A nanosheet of AsNbO₄ (P1̄) (number of layers: 1) was studied in MS-B86bl (remark: doubtful: it includes the strain energy of another functional's geometry), where its ΔE_f equals -1.92 eV atom⁻¹.
Within DFT (r2SCAN), Ag3Au5Ga6 (Amm2) is found to have a ΔE_f of -0.01 eV atom⁻¹.
Ag₂BaSn₂ (I4/mmm) was studied in hybrid DFT (HSE06) (remark: doubtful: it includes the strain energy of another functional's geometry), where its ΔE_f equals -0.43 eV atom⁻¹.
Within BEEF-vdW, Ga₄Mn₇NiV₄ (P4̄3m) (remark: doubtful: it includes the strain energy of another functional's geometry) is found to have a ΔE_f of -0.20 eV atom⁻¹.
Nb8Ir (I4/mmm) was studied in DFT (PBEsol), where its ΔE_f equals -0.19 eV atom⁻¹.
Within rVV10, HfSnPtSe6 (R3) is found to have a ΔE_f of -0.58 eV atom⁻¹.
Bi₃Cs₃S₃SeTe₂ (Cm) was studied in r2SCAN+rVV10 (remark: doubtful: it includes the strain energy of another functional's geometry), where its ΔE_f equals -0.87 eV atom⁻¹.
Within DFT (r2SCAN), AgAuHf (P4/nmm) is found to have a ΔE_f of -0.34 eV atom⁻¹.
Within rev-vdW-DF2, Te₃Zr (P2₁/m) is found to have a ΔE_f of -0.72 eV atom⁻¹.
Within DFT (r2SCAN), N₂NbO₄Sr₂Ta (I4) is found to have a ΔE_f of -2.63 eV atom⁻¹.
Within DFT (LDA), Ge₃Ni₂PdPtSi (Pm) (remark: doubtful: it includes the strain energy of another functional's geometry) is found to have a ΔE_f of -0.47 eV atom⁻¹.
Within hybrid DFT (HSE06), BiSO3F (P21/m) (remark: doubtful: it includes the strain energy of another functional's geometry) is found to have a ΔE_f of -1.46 eV atom⁻¹.
Within DFT (r2SCAN), GaInN₃Y (P2₁) is found to have a ΔE_f of -0.80 eV atom⁻¹.
Within PBEsol+SOC, CsGaH₄ (Pnma) (remark: doubtful: it includes the strain energy of another functional's geometry) is found to have a ΔE_f of -0.22 eV atom⁻¹.
Fe₆Pd (C2/m) was studied in SCAN+rVV10 (remark: doubtful: it includes the strain energy of another functional's geometry), where its ΔE_f equals -0.07 eV atom⁻¹.
Within r2SCAN+D3(BJ), InOPZn (Pmc2₁) (remark: doubtful: it includes the strain energy of another functional's geometry) is found to have a ΔE_f of -0.88 eV atom⁻¹.